We ran r2SCAN on CsSr2H5 [I4/mcm] and found that its density is 3.07 g/cm³, its energy above competing phases is 56 meV/atom and its cohesive energy is 2.50 eV/atom.